Computed values

DD-PBE0 run on low-density a-InGaZnO4 (5.24 g/cm³) with interstitial O, peroxide site, bond lengths at q = 0: O(1)–Ga 1.94 Å, O(1)–Ga 1.97 Å, O(2)–Zn 1.97 Å, O(2)–In 2.34 Å (remark: a learned potential made the glass; not checked against measurements, and a related check on crystals missed; a single hole may be bound too weakly; one site in one model; includes a lasting rearrangement of the glass) finished: E_CBM - E(−1/0) = 1.32 eV, E_CBM - E(−2/−1) = 1.52 eV, E(−1/0) - E_VBM = 2.58 eV, E(−2/−1) - E_VBM = 2.39 eV